Computed values

TiFe2Al (space group P4/mmm) was studied in LDA, where its density of states within about 0.2 eV of the Fermi level equals 1.148 states/eV per atom, its mean Fermi velocity equals 2.248 10⁵ m/s, its spin polarisation near the Fermi level equals -17.59 % and its largest spin moment on one atom equals 0.155 μB.
Sc₂PtPdGa₂ (space group No. 187) was studied in OFR2, where its density of states within about 0.2 eV of the Fermi level equals 0.416 states/eV per atom.
Sc3Pd2Hg (space group P4/mmm) (on the lattice of Sc3Cu2Hg) was studied in r2SCAN (remark: doubtful), where its density of states within about 0.2 eV of the Fermi level equals 0.703 states/eV per atom.
Within BEEF-vdW, ZrRh₄Ga₃ (space group No. 166) ((0001) plane strained biaxially by +2%) is found to have a density of states within about 0.2 eV of the Fermi level of 0.608 states/eV per atom.
Within TASK, HfTi2C (space group Cmmm) is found to have a density of states within about 0.2 eV of the Fermi level of 0.633 states/eV per atom and a mean Fermi velocity of 3.412 10⁵ m/s.
Within rMS-RPBEl, L12 TaCo₃ is found to have a density of states within about 0.2 eV of the Fermi level of 0.655 states/eV per atom and a mean Fermi velocity of 3.038 10⁵ m/s.
Within LAK, Au₅NiBi (space group No. 123) is found to have a density of states within about 0.2 eV of the Fermi level of 0.483 states/eV per atom.
NiV2Se6 (space group C2/m) was studied in rVV10, where its density of states within about 0.2 eV of the Fermi level equals 0.339 states/eV per atom.
Within r2SCAN, Ti₂FeCo₂ (space group No. 71) (remark: doubtful) is found to have a density of states within about 0.2 eV of the Fermi level of 0.958 states/eV per atom, a spin polarisation near the Fermi level of -17.97 % and a largest spin moment on one atom of 2.568 μB.
Within vdW-DF2, Mn₄N₃ (space group No. 139) is found to have a density of states within about 0.2 eV of the Fermi level of 0.779 states/eV per atom, a spin polarisation near the Fermi level of 5.84 % and a largest spin moment on one atom of 2.221 μB.
Within AM05, YAu₂Sn₂ (space group No. 129) is found to have a density of states within about 0.2 eV of the Fermi level of 0.315 states/eV per atom.
Ti₂ZnGa₃ (space group No. 65) (-1.5% uniaxial deformation along [100]) was studied in HISS, where its density of states within about 0.2 eV of the Fermi level equals 0.270 states/eV per atom.
Within PBEsol, Cr₂Fe₅Ni (space group No. 139) (remark: doubtful) is found to have a density of states within about 0.2 eV of the Fermi level of 1.003 states/eV per atom, a spin polarisation near the Fermi level of -31.55 %, a shear modulus (Hill average) of 129.7 GPa, a Young's modulus (Hill average) of 313.5 GPa, an elastic constant C11 of 415.7 GPa and an elastic constant C12 of 16.55 GPa.
Au₅Si (space group No. 12) was studied in r2SCAN, where its density of states within about 0.2 eV of the Fermi level equals 0.263 states/eV per atom.
Within SCAN, Co2NiGa (space group P4/mmm) (on the lattice of Pt2NiGa) is found to have a density of states within about 0.2 eV of the Fermi level of 0.674 states/eV per atom, a mean Fermi velocity of 2.537 10⁵ m/s, a spin polarisation near the Fermi level of -51.60 % and a largest spin moment on one atom of 1.699 μB.
NbIrGa₅ (space group No. 123) was studied in HSE12s, where its density of states within about 0.2 eV of the Fermi level equals 0.346 states/eV per atom.